Simulation summary

Q: What does r2SCAN+U give for Ba2VO(PO4)2 (C2/c, #15)?
A: The principal component of the electric field gradient at the barium site is 7.26 ×10²¹ V/m², the Ba-site field-gradient asymmetry parameter is 0.58, the magnitude of the Ba quadrupole coupling constant is 41.4 MHz, the maximum barium nuclear quadrupole resonance (NQR) frequency is 21.8 MHz, the principal component of the electric field gradient at the vanadium site is 7.43 ×10²¹ V/m² and the V-site field-gradient asymmetry parameter is 0.32.

Q: What does r2SCAN+U give for TlInTiF6 (Cm, #8)?
A: The principal component of the electric field gradient at the thallium site is -3.10 ×10²¹ V/m², the Tl-site field-gradient asymmetry parameter is 0.15, the principal component of the electric field gradient at the indium site is -6.83 ×10²¹ V/m², the In-site field-gradient asymmetry parameter is 0.11, the magnitude of the In quadrupole coupling constant is 127 MHz and the maximum indium nuclear quadrupole resonance (NQR) frequency is 21.2 MHz.

Task: estimate the r2SCAN+rVV10 result for LaGaBr4 (C2/m).
Answer: principal component of the electric field gradient at the lanthanum site 10.3 ×10²¹ V/m², La-site field-gradient asymmetry parameter 0.99, magnitude of the La quadrupole coupling constant 51.4 MHz, maximum lanthanum nuclear quadrupole resonance (NQR) frequency 9.85 MHz, principal component of the electric field gradient at the gallium site 1.94 ×10²¹ V/m² and Ga-site field-gradient asymmetry parameter 0.24

Task: estimate the r2SCAN+rVV10 result for VBr4F6 (P2_1/c, #14).
Answer: principal component of the electric field gradient at the vanadium site -3.20 ×10²¹ V/m², V-site field-gradient asymmetry parameter 0.41, magnitude of the V quadrupole coupling constant 4.02 MHz and maximum vanadium nuclear quadrupole resonance (NQR) frequency 0.847 MHz

Q: What does r2SCAN meta-GGA give for zirconium nitride fluoride (ZrNF) (P2_1/c, #14)?
A: The principal component of the electric field gradient at the zirconium site is 9.48 ×10²¹ V/m², the Zr-site field-gradient asymmetry parameter is 0.64, the magnitude of the Zr quadrupole coupling constant is 40.3 MHz, the maximum zirconium nuclear quadrupole resonance (NQR) frequency is 11.3 MHz, the principal component of the electric field gradient at the nitrogen site is -0.50 ×10²¹ V/m² and the N-site field-gradient asymmetry parameter is 0.85.

Task: estimate the r2SCAN+rVV10 result for KCaScCl6 (P-31c).
Answer: principal component of the electric field gradient at the chlorine site 4.63 ×10²¹ V/m², Cl-site field-gradient asymmetry parameter 0.77, magnitude of the Cl quadrupole coupling constant 9.14 MHz and maximum chlorine nuclear quadrupole resonance (NQR) frequency 5.00 MHz

Task: estimate the r2SCAN meta-GGA result for Au4InGa2 (R-3m, #166).
Answer: principal component of the electric field gradient at the indium site -5.93 ×10²¹ V/m², In-site field-gradient asymmetry parameter 0.00, magnitude of the In quadrupole coupling constant 111 MHz, maximum indium nuclear quadrupole resonance (NQR) frequency 18.5 MHz, principal component of the electric field gradient at the gallium site 1.61 ×10²¹ V/m² and Ga-site field-gradient asymmetry parameter 0.00

Task: estimate the r2SCAN meta-GGA result for LaFe9Ge4 (I4/mcm, #140).
Answer: principal component of the electric field gradient at the lanthanum site -4.31 ×10²¹ V/m², La-site field-gradient asymmetry parameter 0.00, magnitude of the La quadrupole coupling constant 21.5 MHz, maximum lanthanum nuclear quadrupole resonance (NQR) frequency 4.61 MHz, principal component of the electric field gradient at the germanium site -6.01 ×10²¹ V/m² and Ge-site field-gradient asymmetry parameter 0.95

Task: estimate the r2SCAN+U result for K2CoP4O12 (Cc, #9).
Answer: principal component of the electric field gradient at the cobalt site 9.42 ×10²¹ V/m², Co-site field-gradient asymmetry parameter 0.17, magnitude of the Co quadrupole coupling constant 95.6 MHz and maximum cobalt nuclear quadrupole resonance (NQR) frequency 20.4 MHz

Task: estimate the r2SCAN meta-GGA result for Fe2Co8Ni (C2/m, #12).
Answer: principal component of the electric field gradient at the iron site 1.34 ×10²¹ V/m², Fe-site field-gradient asymmetry parameter 0.61, principal component of the electric field gradient at the nickel site -2.11 ×10²¹ V/m², Ni-site field-gradient asymmetry parameter 0.39, magnitude of the Ni quadrupole coupling constant 8.27 MHz and maximum nickel nuclear quadrupole resonance (NQR) frequency 4.24 MHz

Q: What does r2SCAN meta-GGA give for FeCuSb6 (C2/m, #12)?
A: The principal component of the electric field gradient at the iron site is -1.88 ×10²¹ V/m², the Fe-site field-gradient asymmetry parameter is 0.64, the principal component of the electric field gradient at the copper site is -0.73 ×10²¹ V/m², the Cu-site field-gradient asymmetry parameter is 0.66, the magnitude of the Cu quadrupole coupling constant is 3.89 MHz and the maximum copper nuclear quadrupole resonance (NQR) frequency is 2.08 MHz.

Task: estimate the r2SCAN+rVV10 result for Rh2SbTe2 (P63/mmc).
Answer: principal component of the electric field gradient at the tellurium site -4.61 ×10²¹ V/m² and Te-site field-gradient asymmetry parameter 0.00

Task: estimate the r2SCAN meta-GGA result for Sr3Al2P4 (C2/c, #15).
Answer: principal component of the electric field gradient at the aluminum site 0.47 ×10²¹ V/m², Al-site field-gradient asymmetry parameter 0.61, magnitude of the Al quadrupole coupling constant 1.65 MHz and maximum aluminum nuclear quadrupole resonance (NQR) frequency 0.465 MHz

Q: What does r2SCAN+U give for Ag2Mn2Fe(PO4)3 (C2, #5)?
A: The principal component of the electric field gradient at the iron site is -4.37 ×10²¹ V/m² and the Fe-site field-gradient asymmetry parameter is 0.10.

Q: What does r2SCAN meta-GGA give for Ba3CaTe2O9 (P-3m1)?
A: The principal component of the electric field gradient at the calcium site is 0.22 ×10²¹ V/m², the Ca-site field-gradient asymmetry parameter is 0.00, the magnitude of the Ca quadrupole coupling constant is 0.219 MHz, the maximum calcium nuclear quadrupole resonance (NQR) frequency is 0.047 MHz, the principal component of the electric field gradient at the tellurium site is -14.4 ×10²¹ V/m² and the Te-site field-gradient asymmetry parameter is 0.00.

Task: estimate the r2SCAN meta-GGA result for Pd2Cu4Au3 (C2/m, #12).
Answer: principal component of the electric field gradient at the palladium site 2.47 ×10²¹ V/m², Pd-site field-gradient asymmetry parameter 0.42, magnitude of the Pd quadrupole coupling constant 39.5 MHz and maximum palladium nuclear quadrupole resonance (NQR) frequency 11.5 MHz